[DFT-r2SCAN] Pb2ZnSSe2 in P3m1: enthalpy of formation = -0.57 eV atom⁻¹
[DFT-PBEsol] TiOsIrAl in F-43m: enthalpy of formation = -0.87 eV atom⁻¹
[MACE-MPA-0 (machine-learned potential)] HfNb3Si2C6 in P3m1: enthalpy of formation = 0.00 eV atom⁻¹
[MACE-MPA-0 (machine-learned potential)] CuAgGaBO4 in I-4: enthalpy of formation = -1.43 eV atom⁻¹
[DFT-HSE06] BaSrZnAs2 in Cmc21: enthalpy of formation = -1.12 eV atom⁻¹
[AM05] distrontium germanide in Fm-3m: enthalpy of formation = -0.56 eV atom⁻¹
[MS2] CdZn2SSe2 in I-4m2 (remark: doubtful: it includes the strain energy of another functional's geometry): enthalpy of formation = -0.65 eV atom⁻¹
[DFT-PBEsol] Na2CdGeTe2Se2 in C2: enthalpy of formation = -0.53 eV atom⁻¹
[DFT-r2SCAN] Lu2Zr2Se7 in Fd-3m: enthalpy of formation = -1.51 eV atom⁻¹
[OFR2] BaIr2Ni in R3m: enthalpy of formation = -0.16 eV atom⁻¹
[PET-MAD-S 1.6+D3(BJ) (machine-learned potential)] BeZn3Se4 in R3m: enthalpy of formation = -0.85 eV atom⁻¹
[PET-MAD-S 1.6 (machine-learned potential)] CsIn5Bi2 in P3m1: enthalpy of formation = -0.07 eV atom⁻¹
[DFT-PBEsol] Y2TeH4 in R-3m: enthalpy of formation = -0.91 eV atom⁻¹
[MS-B86bl] LaIrPt in Imma (remark: doubtful: it includes the strain energy of another functional's geometry): enthalpy of formation = -0.89 eV atom⁻¹
[mBEEF] ReNi2 in Cmcm: enthalpy of formation = -0.01 eV atom⁻¹
[MS-PBEl] TiRh2Zn in P4/mmm: enthalpy of formation = -0.79 eV atom⁻¹